First-principles data

AlInN2 (R-3m), +2.25% uniaxial strain along [0001] by SCAN -> theoretical smallest valence-to-conduction band gap at the same k-point 2.488 eV; vs lab value: Al0.5In0.5N (alloy, wurtzite, P63mc): optical gap = 2.56 eV (film, sputtered on sapphire, degenerate n-type 10^20-10^21 cm-3, Burstein-Moss shifted)
B4 ZnO, under an applied pressure of 5 GPa by GGA-PBEsol -> theoretical smallest valence-to-conduction band gap at the same k-point 0.766 eV; vs lab value: ZnO (P63mc) at ambient pressure: band gap = 3.37 eV (300 K)